DFT results

| formula | case | theory | remark | shortest distance from the molecule's Cl to the surface's Hf [Å] | shortest distance from the molecule's Hf to the surface's O [Å] | closest approach of the molecule's Hf to any inhibitor S atom [Å] | Hf height of the precursor above the pristine layer's top heavy atom [Å] | net Bader charge on the adsorbed molecule [e] |
|---|---|---|---|---|---|---|---|---|
| a-HfO2 slab with 6.7 surface OH per nm² | HfCl4 adsorbed on a full inhibitor layer of 1,2-ethanedithiol (bound by ethanedithiol + OH* → C2H5S2* + H2O; 3.3 per nm²), less one molecule per cell,, 1.19 nm² periodic slab model | r2SCAN+rVV10 | one patch of a glass that a learned potential made | 2.79 | 2.29 | 2.68 | -0.3 | -0.14 |